First-principles data

clean (0001) surface of ruthenium in comparison with amorphous Al₂O₃ bearing 7.2 OH per square nanometer, initial uptake of tricarbonyl(1,3-cyclohexadiene)ruthenium with no inhibitor, 10 Pa precursor partial pressure by transition-state theory on optB88-vdW//r²SCAN+rVV10 (no better than guessing on published processes) (remark: r2SCAN+rVV10 missed its lab check on sticking probabilities; first steps on ideal surfaces, not a film's selectivity; one patch of a glass that a learned potential made; the slab has a lower form; this approach missed its lab check on selectivity; uptake on Ru(0001) may be too high) => log10 of the uptake rate on Ru(0001) over that on Al2O3 (150 °C) 10.4, log10 of the uptake rate on Ru(0001) over that on Al2O3 (250 °C) 9.4, log10 of the uptake rate on Ru(0001) over that on Al2O3 (350 °C) 8.6